First-principles data

| Formula | Symmetry | Theory | Result |
|---|---|---|---|
| cubic Cd1 Cu4 O8 Zn1 | F-43m | DFT (PBEsol) | magnetization M 0.46 Bohr magnetons per atom |
| tetragonal Ba3 Ge1 O1 | I4/mcm | r2SCAN meta-GGA | cell volume per atom 30.9 Å³ per atom |